Q: What does r2SCAN+rVV10 give for Sn<sub>2</sub>ClF<sub>3</sub> (P2<sub>1</sub>3)?
A: The magnetic moment is 0.0 Bohr magnetons per atom.

Q: What does r2SCAN meta-GGA give for Lu<sub>2</sub>CdZn (Fm-3m)?
A: The E<sub>f</sub> is -0.3 eV atom⁻¹.

Q: What does r2SCAN+D4 give for BiSeCl (C2/m)?
A: The magnetic moment is 0.0 Bohr magnetons per atom.

Task: estimate the r2SCAN+rVV10 result for SnI<sub>2</sub> (Pnma).
Answer: static k value 24

Q: What does DFT (PBEsol) give for SrCaTl (Pnma)?
A: The density is 5.31 g cm⁻³ and the electronic density of states at the Fermi level N(E<sub>F</sub>) is 0.84 per eV per atom.

Q: What does r2SCAN with independent particles and HSE06's gap, at long wavelengths give for K3TaSe4 (I-43m)?
A: The Δn(ω→0) in the IPA is 0.000 and the zero-frequency IPA refractive index n(0) is 2.12.

Q: What does r2SCAN meta-GGA give for Rb2Au3Tl (Pmma)?
A: The magnetic moment is 0.0 Bohr magnetons per atom.

Q: What does r2SCAN meta-GGA give for hexagonal CsMgCl<sub>3</sub> (P6<sub>3</sub>/mmc) (remark: without LO-TO splitting)?
A: The highest phonon wavenumber at q = 0 (without LO–TO splitting) is 380 1/cm.